crystal	space group	method	remark	ΔE<sub>f</sub> [eV atom⁻¹]	observed
ZrHf<sub>2</sub>Se<sub>4</sub>Te<sub>2</sub>	No. 156	PBEsol	doubtful: it includes the strain energy of another functional's geometry	-1.14	-
Ti<sub>3</sub>MoN<sub>4</sub>	No. 47	MS-PBEl	doubtful: it includes the strain energy of another functional's geometry	-1.26	-
BeS	No. 194	rev-vdW-DF2	-	-0.73	BeS (F-43m): formation enthalpy = -56.1 kcal/mol, or -1.22 eV/atom (298 K)
Hf<sub>4</sub>BN	No. 65	HSE06	doubtful: it includes the strain energy of another functional's geometry	-0.81	-
AgCuLiCsBr<sub>4</sub>	No. 5	HSE06	-	-1.20	-
Ni<sub>3</sub>Co	No. 139	HSE06	doubtful: it relaxed to a cell whose proportions differ from the given one's by over 8%	-0.11	-
LiRbI<sub>2</sub>	No. 71	r²SCAN	-	-1.67	-
TaCr<sub>5</sub>	No. 191	r²SCAN	-	0.49	-